Simulation summary

Ni<sub>3</sub>Zn<sub>2</sub>In [No. 123] was studied in r2SCAN, where its shortest Ni–Zn bond length equals 2.48 angstrom and its shortest Ni–In bond length equals 2.70 angstrom. Ca<sub>3</sub>AgZn<sub>8</sub> [No. 160] was studied in r2SCAN, where its nearest-neighbour Zn–Zn distance equals 2.65 angstrom, its shortest Ca–Zn bond length equals 3.07 angstrom and its shortest Ag–Zn bond length equals 3.10 angstrom. Within r2SCAN, Ti<sub>2</sub>Ru<sub>3</sub>Sn [No. 123] is found to have a shortest Ti–Ru bond length of 2.65 angstrom and a shortest Ru–Sn bond length of 2.75 angstrom. HfZr3Sb2P2 [P3m1] was studied in r2SCAN, where its shortest Hf–P bond length equals 2.58 angstrom, its shortest Zr–P bond length equals 2.60 angstrom, its shortest Hf–Sb bond length equals 2.93 angstrom and its shortest Zr–Sb bond length equals 2.96 angstrom.